{"compound": "Ag2 Hg1 S3 Si1 Te1", "space_group": "Cm", "method": "HSE06", "calculated min. direct gap [eV]": 1.376}
{"compound": "H2 Rb2 Te1", "space_group": "C2/c", "system": "-0.8% isotropic strain within the (100) plane", "method": "r2SCAN", "remark": "without LO-TO splitting", "highest optical phonon frequency at Γ [cm^-1]": 4331}
{"compound": "TlGaAl3As5", "space_group": "Imm2", "method": "GFN1-xTB (tight binding)", "cell volume per atom [Å^3/atom]": 24.5}
{"compound": "Pt1 Ta1", "space_group": "Pmma", "method": "HSE12s", "cell volume per atom [Å^3/atom]": 16.0}
{"compound": "Al5 Cu1 Zr1", "space_group": "P4/mmm", "method": "PET-OMAD-S (machine-learned potential)", "remark": "without LO-TO splitting", "highest optical phonon frequency at Γ [cm^-1]": 328}
{"compound": "marcasite-type iron diselenide", "space_group": "Pnnm", "system": "at 8 GPa", "method": "r2SCAN", "remark": "without LO-TO splitting", "highest optical phonon frequency at Γ [cm^-1]": 348}
{"compound": "Au4 Cu2 Ga1", "space_group": "I4/mmm", "method": "PBEsol", "bulk elastic modulus [GPa]": 131}
{"compound": "Au1 Cu1 Mg1 Y1", "space_group": "F-43m", "method": "r2SCAN", "remark": "doubtful: two programs disagree under PBEsol", "EPC constant λ": 0.748}
{"compound": "Hf1 In3 Mg1 Zr1", "space_group": "I4/mmm", "method": "OFR2", "enthalpy of formation [eV/atom]": -0.23}
{"compound": "C3 Cr1 Nb1 V1", "space_group": "C2", "method": "PBEsol", "magnetization M [μB per atom]": 0.24}
{"compound": "Ga2 In2 S3 Se2 Te1", "space_group": "P1", "method": "MACE-MPA-0 (machine-learned potential)", "cell volume per atom [Å^3/atom]": 28.6}
{"compound": "Se2 Te2 Ti1 Zr1", "space_group": "P3m1", "method": "rVV10", "bulk elastic modulus [GPa]": 32}
{"compound": "O8 Sn3 V1", "space_group": "Immm", "method": "r2SCAN", "remark": "doubtful: the cell and its end members may not have kept one structure", "mixing enthalpy with respect to P42/mnm SnO2 and P42/mnm VO2 [meV/atom]": 29.64}
{"compound": "Ca1 Cu2 Se2", "space_group": "P-3m1", "method": "PBEsol", "C44 [GPa]": -3.55}
{"compound": "Cr1 Mo1 V2", "space_group": "Fm-3m", "system": "uniaxially strained by +1.5% along [110], zero transverse strain", "method": "HISS", "lowest zone-center optical phonon frequency (negative if imaginary) [cm^-1]": 226.2}
{"compound": "Sr2Al3Zn", "space_group": "R-3m", "method": "r2SCAN", "phonon-limited in-plane resistivity ρab at room temperature [μΩ·cm]": 20.01, "ρph(300 K) along c [μΩ·cm]": 25.94, "EPC constant λ": 0.552, "electron mean free path at room temperature [nm]": 5.929}